Simulation summary

acetylacetone (enol) adsorbed on hydroxylated monoclinic HfO2(001), with 7.6 bridging OH per nm², coverage 0.95 per nm², intact / r²SCAN+rVV10 (remark: at best metastable, as a reacted form is lower in r2SCAN+rVV10) / net QTAIM charge of the adsorbate -0.02 e / ΔE$_{vac}$ on adsorption -0.94 eV
amorphous InGaZnO4 of low density (4.75 g/cm³), O atom (bonded to 1 Ga and 2 Zn at 1.82 to 1.98 Å), defect-free, quenched sample 3 / LAK on r²SCAN geometries (remark: such values missed their lab check; a learned potential made the glass; the sign means little, as η is near 1) / C_Q (e²qQ/h) of ¹⁷O -3.43 MHz
quartz (O$_{2}$Si) (space group P3$_{2}$21), F–F complex (F$_{O}$–F$_{O}$), charge +1, spin 1/2, about C1 symmetry, nucleus: O with 2 Si at 1.58 to 1.64 Å, 3.38 Å from the atom with the most spin / HSE (remark: this charge is never the stable one) / oxygen-17 hyperfine interaction tensor eigenvalue closest to zero -51.6 MHz / intermediate-magnitude principal value of the ¹⁷O hyperfine tensor -51.9 MHz / oxygen-17 hyperfine interaction tensor eigenvalue farthest from zero -67.9 MHz / core contribution to the ¹⁷O Fermi contact term 3.05 MHz
clean ruthenium (0001) surface, reaction Ru(dmbd)(CO)3 → C9H9O3Ru* + H* (by C-H scission; Ru(dmbd)(CO)3 = tricarbonyl(2,3-dimethylbutadiene)ruthenium) at a full inhibitor layer of (dimethylamino)trimethylsilane (bound by SiMe3(NMe2) → SiC5H14N* + ½ H2; 1.9 per nm²), 1.57 nm² cell, gas at 10 Pa / transition-state theory on rev-vdW-DF2//r²SCAN+rVV10 (remark: not checked against measurements; assumes that the H is carried off; the inhibitors move aside, over an unknown barrier; with estimated vibrations) / log10 of the net rate per site in s⁻¹ at 150 °C, for this reaction in the absence of competing ones -13.5 / log10 of the net rate per site in s⁻¹ at 250 °C, for this reaction in the absence of competing ones -11.5 / log10 of the net rate per site in s⁻¹ at 350 °C, for this reaction in the absence of competing ones -10.1